DFT results

| Crystal | Space group | System | Theory | Result | lab value |
|---|---|---|---|---|---|
| K₂Au₃ | Immm | - | r2SCAN meta-GGA | ΔEf -0.37 eV per atom | - |
| Na₃Co₃Ge₄O₁₄ | Cm | - | r2SCAN meta-GGA | V/N 11.4 A^3/atom | - |
| BaLaScZrO₆ | C2/m | start: r²SCAN | GW (G0W0 from r2SCAN) | computed bandgap 5.72 eV | - |
| Ba4IrIn | C2/c | - | r2SCAN meta-GGA | net spin moment 0.01 μ_B/atom | - |
| ordered Sn₀.₅Ge₀.₅Se | R3m | - | HSE06+D3 | ΔEf -0.33 eV per atom | - |
| B2 TbAl | - | - | r2SCAN meta-GGA | ρ 6.60 g/cm^3; energy relative to competing phases 40 meV/atom; DOS at EF 0.30 per eV per atom | TbAl (Pbcm): density 6.621 g/cm³ (X-ray density) |
| LiIn₃GaP₃TeS | Imm2 | temperature: 300 | r2SCAN+rVV10 | r2SCAN-BTE phonon thermal conductivity at 300 K, maximised over all directions 15.34 W/(m K); average lattice thermal conductivity κL at 300 K without isotope scattering (Boltzmann transport equation, r2SCAN) 11.19 W/(m K); 4-phonon to total scattering rate ratio for heat-carrying modes (phonon BTE, r2SCAN, 300 K) 21.9 %; phonon mean-free-path at a normalised accumulated thermal conductivity of 0.5 at 300 K (Peierls–Boltzmann equation, r²SCAN) 72.7 nm; lattice thermal conductivity κa at 300 K from r2SCAN BTE calculations 14.29 W/(m K); b-axis lattice thermal conductivity at 300 K from the Boltzmann transport equation with r2SCAN 15.34 W/(m K) | - |
| LaSbSiO₆ | P6₃22 | - | r2SCAN meta-GGA | V/N 12.6 A^3/atom | - |